Computed values

Nb5Ti in C2/m, No. 12, Zr_Ti center, 1 of 4 replaced / r2SCAN / D(E) averaged from about 0.4 eV below to about 0.4 eV above E_F 1.395 states/eV per atom
AuCa4Ga3 in Pmm2, No. 25, In_Au center, 1 of 4 replaced / r2SCAN / D(E) averaged from about 0.4 eV below to about 0.4 eV above E_F 0.601 states/eV per atom
Ge2PdSr2 in C2/m, No. 12, Vac_Sr× center (11-fold site), supercell size: 30 atoms / HSEsol / D(E) averaged from about 0.4 eV below to about 0.4 eV above E_F 0.423 states/eV per atom
I6Na2Tc in R-3, No. 148 / HSE06 (remark: doubtful: the cells may be in different spin or electronic states, so their differences needn't come from the stated change) / D(E) averaged from about 0.4 eV below to about 0.4 eV above E_F 0.584 states/eV per atom
NbPt9Zn2 in P4/mmm, No. 123, Al_Zn center, 1 of 4 replaced / HSE06 / D(E) averaged from about 0.4 eV below to about 0.4 eV above E_F 0.440 states/eV per atom
Cr2N6NbTi3 in P3m1, No. 156, O_i× center, supercell size: 48 atoms / r2SCAN / D(E) averaged from about 0.4 eV below to about 0.4 eV above E_F 0.336 states/eV per atom / spin polarization around the Fermi energy -3.28 % / total spin magnetic moment of the cell 20.62 μ_B / maximum local spin moment 2.438 μ_B
Hf2N6TiZr3 in C2/m, No. 12 / PBEsol / D(E) averaged from about 0.4 eV below to about 0.4 eV above E_F 0.364 states/eV per atom
As2Pd8Pt in P-1, No. 2, Vac_Pd× center (next to 3 As, 8 Pd and 2 Pt), supercell size: 33 atoms / r2SCAN / D(E) averaged from about 0.4 eV below to about 0.4 eV above E_F 0.648 states/eV per atom
BiPSc2 in R-3m, No. 166 / PBEsol / D(E) averaged from about 0.4 eV below to about 0.4 eV above E_F 0.531 states/eV per atom
S3SeSnZr in P1, No. 1, W_Sn center (5-fold site), 1 of 4 replaced / r2SCAN+rVV10 / D(E) averaged from about 0.4 eV below to about 0.4 eV above E_F 0.161 states/eV per atom
S4TaW in R3m, No. 160, As_S center (site 4 of 4), 1 of 16 replaced / LDA / D(E) averaged from about 0.4 eV below to about 0.4 eV above E_F 0.364 states/eV per atom
ordered Mg2.5Zn0.5In in C2/m, No. 12 / PBEsol / D(E) averaged from about 0.4 eV below to about 0.4 eV above E_F 0.380 states/eV per atom